Simulation summary

According to harmonic transition-state theory on optB88-vdW//rev-vdW-DF2, the reaction IrO(MeCp)* → IrO* + (MeCp)* on Ir(111) (remark: the same calculation in rev-vdW-DF2 missed its lab check on barriers; an adsorbate's ring lies on the surface, and has nearly left its metal; the path may rise further; only an estimate, as no saddle converged) has a log10 of the forward rate constant in s⁻¹ (200 °C) of 4.2, a log10 of the forward rate constant in s⁻¹ (300 °C) of 6.0 and a log10 of the forward rate constant in s⁻¹ (400 °C) of 7.2. At the HSE06 on r2SCAN geometries level, an O atom (bonded to 1 In and 2 Ga; 2.74 Å from the defect) at an O vacancy holding one H (charge -1; as H on metal; the missing O was bonded to 1 In, 1 Ga and 1 Zn; nearest metals Ga at 1.8 Å, Zn at 2.1 Å, In at 2.6 Å, Zn at 3.0 Å and Ga at 3.2 Å) in amorphous oxide with a metal composition of In:Ga:Zn = 1:2:1 (remark: such values missed their lab check; a learned potential made the glass; it may ionize in a larger cell; metals trap two of the electrons, and in HSE06 such forms are almost never as stable as charge +1) shows a quadrupole coupling C_Q of ¹⁷O of 6.35 MHz. According to ωB97X-D3(BJ), gaseous GeH3(hmds) (name: (bis(trimethylsilyl)amino)germane) has a Ge-H distance (center to ligand) of 1.542 Å, a Ge-N distance of 1.841 Å, a H-Ge-H angle of 109 degrees, a smallest H-Ge-N angle of 108 degrees and a largest H-Ge-N angle of 111 degrees. According to HSE06 hybrid DFT, the point defect Ir_Zr in monoclinic zirconium dioxide (P2_1/c) (total magnetization (μB): 0 for q = -1, 1 for q = -2) (remark: a lower electronic state was found; one charge is never the lowest (negative U); one vibration describes it poorly; from an extrapolated curve; such barriers missed their lab check, and real ones can be far lower) has a classical capture barrier from the configuration-coordinate curves (electron capture at charge -1) of 0.50 eV and a Marcus capture barrier (electron capture at charge -1) of 0.27 eV. According to rev-vdW-DF2, *Hf(NH)I4 + *H → *Hf(NH)I3 + *HI on the mixed Hf/N-terminated HfN(100) surface (remark: this method missed its lab check; a much lower path may exist; the path's real top is probably higher; only an estimate, as no saddle converged; a reactant or product has no intact minimum) has an activation barrier from the separately adsorbed reactants of 2.14 eV. According to DFT-LDA, Ruddlesden-Popper Ca4Hf3O10 ((001) film at +2% biaxial strain, space group P21/c, the ideal Ruddlesden-Popper cell's axes a ≤ b, single domain at 0 K and fixed strain) (remark: not checked against measurements; the Ruddlesden-Popper cell can't hold tilts that may lower it) has a permittivity between fields of ±1 MV/cm (normal to the film) of 20.6, a polarization induced by 1 MV/cm (normal to the film) of 1.74 μC/cm² and an energy density stored at 1 MV/cm (normal to the film) of 0.87 J/cm³. At the optB88-vdW//rev-vdW-DF2 level, the elementary step NH3* + * → NH2* + H* on NiAl(100) with Al termination (remark: the same calculation in rev-vdW-DF2 missed its lab check) shows an activation barrier from the adsorbed reactant of 0.79 eV and an energy of the transition state relative to the gas-phase reactant of -0.50 eV. At the r2SCAN meta-GGA level, N trapped at a vacancy of Ni in NiSi2 (Fm-3m) (N next to 3 Si) shows a shortest N-Si distance of 1.72 Å and a distance of N from the nearest ideal Ni site (a vacated one) of 1.33 Å. At the LAK on r2SCAN geometries level, an O atom (bonded to 2 In and 2 Zn at 1.93 to 2.29 Å) (the lower in coupling of 2 such) in amorphous In-Ga-Zn oxide (In:Ga:Zn = 3:2:1) (defect-free, quenched sample 7) (remark: such values missed their lab check; a learned potential made the glass; the sign means little, as η is near 1) shows a quadrupole coupling C_Q of ¹⁷O of -2.30 MHz. According to r2SCAN-D4/SMD//B3LYP-D4, the scission of the B–O bond in the borosilicate glass model cluster B(OH)2-OSi(OH)3 by aqueous HF2⁻ (microsolvated by 6 extra waters, 1 mol/L etchant, associative route) (remark: this method missed its lab check) has a Gibbs energy barrier at 25 °C (largest rise from the reactants or any minimum reached first) of 27.2 kJ/mol and a log10 of the Eyring rate per bond in s⁻¹ (25 °C, 1 mol/L of etchant) of 8.0. According to r2SCAN+rVV10, the band of the Ga-O stretch of O bonded to Ga and Mo (mixed with the Mo-O stretch of O bonded to Ga and Mo; the higher in wavenumber of 2 such; one mode per cell) at the reacting site after the step O-H* + O-MoO2Cl* → (O)2MoO2* + HCl (earlier: MoO2Cl2 binds at O-H and loses Cl as HCl) on amorphous InGaZnO4 with 6.9 OH per nm² (1.2 nm² cell) (remark: one small patch, and a learned potential made the glass; the product may have lower forms) has a mean length of the stretching bonds of 1.824 Å, a Cartesian force constant between the bond's two atoms (along the bond) of 13.6 eV/Å² and a share of the named motion in the band of 70 %. At the RPBE on r2SCAN geometries level, Y substituted at the W position in non-crystalline WSi2 (mean of the per-site values) (remark: not checked against measurements; a learned potential made the glass) shows a substitution energy (against bulk Y and bulk W) of 0.27 eV. According to r2SCAN on r2SCAN+rVV10 geometries, a C atom (in C7H17HfN2O2; bonded to 3 H and N; one of 2 alike) of the adsorbed product of the step O-Hf(NEtMe)3* + HCOOH → O-Hf(NEtMe)2(O2CH)* + HNEtMe (earlier: Hf(NEtMe)4 binds at O-H and loses NEtMe as HNEtMe) on OH-terminated α-cristobalite SiO2(101) bearing 4.9 single Si–OH groups per square nanometer (0.61 nm⁻² coverage) (remark: the product may have lower forms) has a Bader charge of C (ground state) of 0.35 e, a Bader charge of C (with the core hole, counting its charge) of -0.78 e, an adsorbate's gain of Bader electrons with the core hole (which overstates the charge transfer) of 0.09 and a range of the initial-state C 1s shifts over the like atoms (highest less lowest) of 0.20 eV. According to PBEsol on HSE06 geometries, interstitial H (charge +1; 1.4 Å into the Al0.25Ga0.75N from the interface at the metal face (0001) of Al0.25Ga0.75N; nearest its centre are H at 0.0 Å, N at 1.0 Å and Ga at 2.0 Å) in a stack of Si3N4/Al0.25Ga0.75N (polar faces) (remark: atoms' shifts narrowly missed their lab check; one small model of the interface) has an initial-state N 1s binding-energy shift caused by the defect (one atom 2.7 Å from the defect's centre, the lower in value of 2 sorts there) of 0.38 eV, an initial-state N 1s binding-energy shift caused by the defect (one atom 2.7 Å from the defect's centre, the higher in value of 2 sorts there) of 0.69 eV, an initial-state N 1s binding-energy shift caused by the defect (one atom 2.8 Å from the defect's centre) of 0.73 eV, an initial-state Si 2p binding-energy shift caused by the defect (one atom 3.0 Å from the defect's centre) of 0.48 eV, an initial-state Ga 2p binding-energy shift caused by the defect (one atom 3.1 Å from the defect's centre) of 0.38 eV and an initial-state N 1s binding-energy shift caused by the defect (one atom 3.1 Å from the defect's centre) of 0.38 eV. At the optB88-vdW on rev-vdW-DF2 geometries level, an ordered monolayer of the aminosilane C22H49NSi (O-H* + R-SiMe2(NMe2) → O-SiMe2R* + HNMe2, R = octadecyl) on hydroxylated α-phase Al2O3 (1-102) bearing 4.1/nm² terminal OH and 4.1/nm² bridging OH (remark: not checked against measurements; a small difference, which magnifies errors) shows a reaction energy per added molecule (on going from 2.05 to 2.74 per nm², negative if favourable) of -2.1 eV. At the PBEsol on HSE06 geometries level, a C vacancy (charge +2; 1.3 Å into the 4H-SiC from the interface at the Si face (0001) of 4H-SiC; nearest its centre are O at 0.3 Å, Si at 1.9 Å and Si at 2.0 Å) in a stack of SiO2/4H-SiC stack with (0001) and (000-1) interfaces (remark: atoms' shifts narrowly missed their lab check; one small model of the interface; atoms move off their sites) shows an initial-state O 1s binding-energy shift caused by the defect (one atom 0.3 Å from the defect's centre) of 3.34 eV, an initial-state Si 2p binding-energy shift caused by the defect (one atom 1.9 Å from the defect's centre) of 1.83 eV, an initial-state Si 2p binding-energy shift caused by the defect (one atom 2.0 Å from the defect's centre, the lower in value of 2 sorts there) of 1.59 eV, an initial-state Si 2p binding-energy shift caused by the defect (one atom 2.0 Å from the defect's centre, the higher in value of 2 sorts there) of 1.66 eV, an initial-state Si 2p binding-energy shift caused by the defect (one atom 2.4 Å from the defect's centre) of 1.62 eV and an initial-state O 1s binding-energy shift caused by the defect (one atom 2.8 Å from the defect's centre) of 1.15 eV. According to harmonic transition-state theory on optB88-vdW//rev-vdW-DF2, the reaction Rh(MeCp)(chd)* + O* → Rh(chd)* + cyclo[C(CH3)(O)CHCHCHCH]* on Rh(211) precovered with 7.9 O per nm² (1.78 nm² cell, chd: 1,3-cyclohexadiene) (remark: the same calculation in rev-vdW-DF2 missed its lab check on clean surfaces' barriers; the layer rearranges into a higher form than its reference, and a lower one may exist; an adsorbate's ring lies on the surface, and has nearly left its metal; the barrier may be too high, as the path starts above the reactants' lowest state; the barrier may be too low, as DFT didn't follow the whole path; DFT didn't follow the whole path; may be too fast, as any rise to the separated fragments isn't counted) has a log10 of the forward rate constant in s⁻¹ (200 °C, per site at unit coverages) of -11.5, a log10 of the forward rate constant in s⁻¹ (300 °C, per site at unit coverages) of -7.3 and a log10 of the forward rate constant in s⁻¹ (400 °C, per site at unit coverages) of -4.4. At the HSE06 hybrid DFT level, the point defect Va_Zn in zinc telluride (minimum-energy configuration at every charge state) (remark: a charge isn't stable at this strain; not checked against measurements) shows a change in formation energy at +2% biaxial strain in the (001) plane in the most favourable orientation (charge -1, Fermi level at the valence band top) of -54 meV. According to ωB97M-V//ωB97X-D3(BJ), the reactant adduct in the vapor-phase ligand-exchange step SnH3Cl + AlH3 → SnH4 + AlH2Cl (total electron spin 0) (remark: not checked against measurements) has an enthalpy at 298 K relative to the separated reactants of -49.7 kJ/mol. At the rev-vdW-DF2//r2SCAN+rVV10 level, the etch step (*N)2SiF2 + FNO(g) → (*N)SiF3 + *N(NO) (FNO breaking the Si-N back bond; once the site has reacted with 1 HF; the site also has a dative bond to *NH2) on β-Si3N4(0001) with F and NH coverages of 6.0 and 6.0 nm⁻² (supercell cross-section 1.50 nm²) (remark: not checked against measurements) shows an adsorption energy before reaction (negative if bound) of -0.28 eV and a reaction energy (from the separated reactants to the product) of 0.37 eV. According to HSE06 hybrid DFT, Ga vacancy (V_Ga) near the heterojunction of pseudomorphic In0.5Ga0.5As with InP(001) (5.2-Å depth into In0.5Ga0.5As relative to interface 1, bonded to 4 As atoms) (remark: one site in one model; one charge is only metastable; the defect moves or rebonds away from this site; a broken-symmetry spin state; this method missed its lab check) has a transition level above valence band of In0.5Ga0.5As (0/-1) of 0.54 eV, a transition level below conduction band of In0.5Ga0.5As (0/-1) of -0.02 eV, a transition level above valence band of InP (0/-1) of 1.00 eV and a transition level below conduction band of InP (0/-1) of 0.32 eV. According to RPBE//r2SCAN+rVV10, the etch step *W + *OH + HF(g) → *W-F + H2O(g) (HF turning OH into H2O; once the site has reacted with 1 HF) on bare m-WO3(001) surface (1.08 nm^2 surface supercell) (remark: not checked against measurements; the barrier may be largely the molecule's release from another site) has an activation barrier (from the adsorbed state) of 0.09 eV, a transition-state energy (relative to the separated reactants) of -0.06 eV and a reverse barrier (from the adsorbed products) of 0.04 eV. According to LAK with a full core hole on r2SCAN geometries, an O atom (neighbours Zn at 1.87 Å (which has 3 O), Zn at 2.06 Å (4 O), In at 2.23 Å (5 O), In at 2.30 Å (5 O); 3.11 Å from the defect) at an O vacancy (charge +2; the missing O was bonded to 2 In and 2 Zn; nearest metals Zn at 2.3 Å, In at 2.3 Å, In at 2.4 Å, Zn at 2.9 Å and Zn at 3.2 Å) in amorphous oxide with a metal composition of In:Ga:Zn = 1:1:2 (broadening = 1 eV, energy calibrated to expt. ZnO peak) (remark: not checked against measurements; a learned potential made the glass; includes a lasting rearrangement of the glass) has a peak cross-section of the O K-edge absorption (1st of 4 peaks) of 1.23 Mb, a peak cross-section of the O K-edge absorption (2nd of 4 peaks) of 0.80 Mb, a peak cross-section of the O K-edge absorption (3rd of 4 peaks) of 0.61 Mb and a peak cross-section of the O K-edge absorption (4th of 4 peaks) of 0.40 Mb. At the LAK on r2SCAN geometries level, an O atom (bonded to 2 In and 2 Zn; 3.05 Å from the defect) at an O vacancy holding one H (charge +1; as H on metal; the missing O was bonded to 4 In; nearest metals In at 2.1 Å, In at 2.2 Å, In at 2.4 Å, In at 2.7 Å and Zn at 3.0 Å) in amorphous oxide with a metal composition of In:Ga:Zn = 2:1:3 (remark: such values missed their lab check; a learned potential made the glass; the sign means little, as η is near 1) shows a quadrupole coupling C_Q of ¹⁷O of 2.40 MHz.